Computed values

Crystal & Space group & System & Theory & Result \\
\hline
Ti$_2$Pt$_3$Se$_{10}$ & P-3m1 & neutral Pt-on-Ti antisite (Pt$_{Ti}$), 45-atom simulation cell & PBE+D3(BJ) & mean radial shift ⟨Δr⟩ of the defect's first neighbours (negative if inward) -0.022 Å; maximum displacement of a host atom from its unrelaxed position 0.040 Å \\
alpha-PbO2-type SiO$_2$ & - & neutral Si vacancy (V$_{Si}$), 24-atom simulation cell & DFT (PBE) & mean radial shift ⟨Δr⟩ of the defect's first neighbours (negative if inward) 0.119 Å; maximum displacement of a host atom from its unrelaxed position 0.161 Å \\
WMoTeSe$_3$ & Cm & neutral Te-on-Mo antisite (Te$_{Mo}$) (next to 5 Se and 1 Te), 24-atom simulation cell & rVV10 & mean radial shift ⟨Δr⟩ of the defect's first neighbours (negative if inward) 0.228 Å; maximum displacement of a host atom from its unrelaxed position 0.373 Å \\
Li$_2$FeNiO$_4$ & I-4m2 & neutral Ni vacancy (V$_{Ni}$), 32-atom simulation cell & DFT (PBEsol) & mean radial shift ⟨Δr⟩ of the defect's first neighbours (negative if inward) 0.115 Å; maximum displacement of a host atom from its unrelaxed position 0.132 Å \\
InAlAsP & Pmm2 & neutral P vacancy (V$_{P}$), 32-atom simulation cell & DFT (PBEsol) & mean radial shift ⟨Δr⟩ of the defect's first neighbours (negative if inward) -0.175 Å; maximum displacement of a host atom from its unrelaxed position 0.510 Å \\
ordered Mg$_{0.5}$Cd$_{0.5}$Te & R3m & neutral Te vacancy (V$_{Te}$) (next to 3 Cd and 1 Mg), 28-atom simulation cell & DFT (PBEsol) & mean radial shift ⟨Δr⟩ of the defect's first neighbours (negative if inward) -0.399 Å; maximum displacement of a host atom from its unrelaxed position 0.764 Å \\
InGa3P3As & P3m1 & neutral P vacancy (next to 1 Ga and 3 In), 32-atom cell & DFT (PBEsol) & mean radial shift ⟨Δr⟩ of the defect's first neighbours (negative if inward) -0.189 Å; maximum displacement of a host atom from its unrelaxed position 0.341 Å \\
ordered Mg$_{0.5}$Zn$_{0.5}$O & P3m1 & neutral O vacancy (V$_{O}$) (next to 3 Mg and 1 Zn), 36-atom simulation cell & DFT (PBE) & mean radial shift ⟨Δr⟩ of the defect's first neighbours (negative if inward) -0.056 Å; maximum displacement of a host atom from its unrelaxed position 0.311 Å \\
CrZn$_3$As$_2$Cl$_2$ & Cmm2 & neutral As vacancy (V$_{As}$), 32-atom simulation cell & DFT (PBEsol) & mean radial shift ⟨Δr⟩ of the defect's first neighbours (negative if inward) -0.129 Å; maximum displacement of a host atom from its unrelaxed position 0.752 Å \\
Ba$_2$ZrTiO$_6$ & Cm & neutral O vacancy (V$_{O}$) (next to 2 Zr), 30-atom simulation cell & DFT (PBEsol) & mean radial shift ⟨Δr⟩ of the defect's first neighbours (negative if inward) 0.056 Å; maximum displacement of a host atom from its unrelaxed position 0.122 Å \\
ordered Ta$_{0.5}$Nb$_{0.5}$C & P-6m2 & neutral Nb-on-Ta antisite (Nb$_{Ta}$), 36-atom simulation cell & DFT (PBE) & mean radial shift ⟨Δr⟩ of the defect's first neighbours (negative if inward) 0.008 Å; maximum displacement of a host atom from its unrelaxed position 0.008 Å \\
CaSi$_2$ & P4$_3$32 & neutral Si vacancy (V$_{Si}$), 24-atom simulation cell & DFT (PBE) & mean radial shift ⟨Δr⟩ of the defect's first neighbours (negative if inward) -0.207 Å; maximum displacement of a host atom from its unrelaxed position 0.364 Å \\
ordered MoS$_{1.25}$Se$_{0.75}$ & P3m1 & neutral Se-on-S antisite (Se$_{S}$) (site 4 of 5), 36-atom simulation cell & PBE+D3(BJ) & mean radial shift ⟨Δr⟩ of the defect's first neighbours (negative if inward) 0.040 Å; maximum displacement of a host atom from its unrelaxed position 0.046 Å \\
NaTlO$_2$ & R-3m & neutral Na vacancy (V$_{Na}$), 28-atom simulation cell & DFT (r2SCAN) & mean radial shift ⟨Δr⟩ of the defect's first neighbours (negative if inward) 0.124 Å; maximum displacement of a host atom from its unrelaxed position 0.130 Å \\
Ge$_3$C & P3m1 & neutral Ge vacancy (V$_{Ge}$) (site 4 of 6), 32-atom simulation cell & DFT (PBEsol) & mean radial shift ⟨Δr⟩ of the defect's first neighbours (negative if inward) -0.492 Å; maximum displacement of a host atom from its unrelaxed position 0.557 Å \\
ordered Mg$_{0.75}$Zn$_{0.25}$O & Pm-3m & neutral O vacancy (V$_{O}$) (next to 6 Mg), 32-atom simulation cell & DFT (PBE) & mean radial shift ⟨Δr⟩ of the defect's first neighbours (negative if inward) 0.020 Å; maximum displacement of a host atom from its unrelaxed position 0.020 Å \\
B1 PbTe & - & neutral Te vacancy (V$_{Te}$), 32-atom simulation cell & DFT (PBEsol) & mean radial shift ⟨Δr⟩ of the defect's first neighbours (negative if inward) -0.115 Å; maximum displacement of a host atom from its unrelaxed position 0.519 Å \\
marcasite-type CuSe$_2$ & - & neutral Cu vacancy (V$_{Cu}$), 24-atom simulation cell & DFT (PBEsol) & mean radial shift ⟨Δr⟩ of the defect's first neighbours (negative if inward) -0.024 Å; maximum displacement of a host atom from its unrelaxed position 0.084 Å \\
HfZrN$_2$Cl$_2$ & R3m & neutral N vacancy (V$_{N}$) (next to 1 Hf and 3 Zr), 24-atom simulation cell & PBE+D3(BJ) & mean radial shift ⟨Δr⟩ of the defect's first neighbours (negative if inward) 0.016 Å; maximum displacement of a host atom from its unrelaxed position 0.115 Å \\
CdHg$_3$Zn$_2$Te$_6$ & P3m1 & neutral Te vacancy (V$_{Te}$) (site 6 of 6), 36-atom simulation cell & DFT (PBEsol) & mean radial shift ⟨Δr⟩ of the defect's first neighbours (negative if inward) -0.484 Å \\
ordered Si$_{0.5}$Ge$_{0.5}$ & Cm & neutral Si vacancy (V$_{Si}$) (site 3 of 5), 30-atom simulation cell & DFT (PBEsol) & mean radial shift ⟨Δr⟩ of the defect's first neighbours (negative if inward) -0.294 Å; maximum displacement of a host atom from its unrelaxed position 0.494 Å \\
HfVO$_4$ & Cmmm & neutral O vacancy (Vac$_{O}$) (next to 2 Hf and 1 V), 24-atom simulation cell & DFT (PBE) & mean radial shift ⟨Δr⟩ of the defect's first neighbours (negative if inward) 0.203 Å; maximum displacement of a host atom from its unrelaxed position 0.288 Å \\
PtCu$_3$Al$_6$ & P3m1 & neutral Cu vacancy (V$_{Cu}$) (site 2 of 3), 30-atom simulation cell & DFT (r2SCAN) & mean radial shift ⟨Δr⟩ of the defect's first neighbours (negative if inward) -0.044 Å; maximum displacement of a host atom from its unrelaxed position 0.110 Å \\
TaMoSe$_4$ & P-6m2 & neutral Mo vacancy (V$_{Mo}$), 24-atom simulation cell & PBE+D3(BJ) & mean radial shift ⟨Δr⟩ of the defect's first neighbours (negative if inward) -0.016 Å; maximum displacement of a host atom from its unrelaxed position 0.028 Å \\
TaNbCN & P3 & neutral Nb vacancy (6-fold site), 36-atom cell & DFT (PBE) & mean radial shift ⟨Δr⟩ of the defect's first neighbours (negative if inward) 0.086 Å; maximum displacement of a host atom from its unrelaxed position 0.108 Å \\
NbMoSSe$_3$ & P3m1 & neutral Nb vacancy (V$_{Nb}$), 24-atom simulation cell & rev-vdW-DF2 & mean radial shift ⟨Δr⟩ of the defect's first neighbours (negative if inward) 0.008 Å; maximum displacement of a host atom from its unrelaxed position 0.065 Å \\
ordered AlAs$_{0.5}$Sb$_{0.5}$ & P3m1 & neutral Al vacancy (V$_{Al}$) (next to 3 As and 1 Sb), 36-atom simulation cell & DFT (PBE) & mean radial shift ⟨Δr⟩ of the defect's first neighbours (negative if inward) -0.159 Å; maximum displacement of a host atom from its unrelaxed position 0.430 Å \\
TiNbCN & I-4m2 & neutral C vacancy (next to 2 Nb and 4 Ti), 32-atom cell & DFT (PBEsol) & mean radial shift ⟨Δr⟩ of the defect's first neighbours (negative if inward) 0.077 Å; maximum displacement of a host atom from its unrelaxed position 0.093 Å \\
WGeSi & I4mm & neutral Si vacancy (V$_{Si}$), 27-atom simulation cell & DFT (PBEsol) & mean radial shift ⟨Δr⟩ of the defect's first neighbours (negative if inward) -0.016 Å; maximum displacement of a host atom from its unrelaxed position 0.218 Å \\
Cd2SSe & P3m1 & neutral Cd vacancy (next to 4 S), 32-atom cell & DFT (PBEsol) & mean radial shift ⟨Δr⟩ of the defect's first neighbours (negative if inward) -0.069 Å; maximum displacement of a host atom from its unrelaxed position 0.146 Å \\
Cd$_2$Hg$_2$S$_3$Se & R3m & neutral Cd vacancy (V$_{Cd}$) (next to 1 S and 3 Se), 32-atom simulation cell & DFT (PBE) & mean radial shift ⟨Δr⟩ of the defect's first neighbours (negative if inward) -0.194 Å; maximum displacement of a host atom from its unrelaxed position 0.205 Å \\
galena (PbS) & Fm-3m & neutral S vacancy, 32-atom cell & DFT (r2SCAN) & mean radial shift ⟨Δr⟩ of the defect's first neighbours (negative if inward) -0.063 Å; maximum displacement of a host atom from its unrelaxed position 0.063 Å \\